[r²SCAN] Rb2Zr6O13 (No. 12): mean Bader charge on rubidium atoms = 0.87 e, mean Bader charge on zirconium atoms = 2.64 e, mean Bader charge on oxygen atoms = -1.35 e
[r²SCAN] Sr2Pt7O18 (No. 2): mean Bader charge on strontium atoms = 1.70 e, mean Bader charge on platinum atoms = 1.74 e, mean Bader charge on oxygen atoms = -0.86 e
[r²SCAN] HfMo5 (No. 65): mean Bader charge on hafnium atoms = 1.12 e, mean Bader charge on molybdenum atoms = -0.22 e
[r²SCAN+rVV10] K5OIBr2 (No. 71): mean Bader charge on potassium atoms = 0.81 e, mean Bader charge on oxygen atoms = -1.51 e, mean Bader charge on iodine atoms = -0.83 e, mean Bader charge on bromine atoms = -0.84 e